{"compound": "a free-standing (11-20) film of 10 cation layers cut from wurtzite (P63mc) ZnO", "system": "in-plane lattice relaxed, with areas as cut, bare", "method": "r2SCAN+rVV10", "remark": "not checked against measurements", "polar displacement in the film's middle as a share of the bulk's (along the bulk's direction) [%]": 102, "polar displacement of the cations relative to the anions in the film's middle (in-plane magnitude) [Å]": 0.635, "polar displacement of the cations relative to the anions in the film's middle (out-of-plane magnitude) [Å]": 0.000}
{"compound": "SnO₂ (space group P42/mnm) with 3.12% of the Sn atoms replaced by W (8.6×10²⁰ cm⁻³)", "system": "neutral dopants arranged periodically, fixed undoped r2SCAN cell, without spin-orbit interaction", "method": "r2SCAN meta-GGA", "remark": "not checked against measurements", "band velocity relative to the undoped band's (corrected for the array's band folding, at the Fermi surface)": 0.96, "spectral weight kept by the unfolded band (at the Fermi surface) [%]": 96, "share of the band on W (at the Fermi surface) [%]": 0.9, "share of the band on the replaced atom before doping (at the Fermi surface) [%]": 1.7}
{"compound": "free-standing (210)-cut slab of Pbca TiO₂ (brookite) containing 2 layers of metal atoms", "system": "orientation given in the axes of a 9.2 × 5.4 × 5.1 Å cell, both faces clean", "method": "r2SCAN+rVV10", "remark": "not checked against measurements; the k-mesh can miss a band edge", "ionisation energy (mean of both faces) [eV]": 7.86, "electron affinity (mean of both faces) [eV]": 4.52, "calculated band gap (counting any surface states) [eV]": 3.34}
{"compound": "the reaction RhCl(CO)2* + H* → Rh(CO)2* + HCl* on Al/Rh-terminated RhAl(110)", "method": "optB88-vdW//rev-vdW-DF2", "remark": "the same calculation in rev-vdW-DF2 missed its lab check; only an estimate, as no saddle converged", "activation barrier from the separately adsorbed reactants [eV]": 1.63}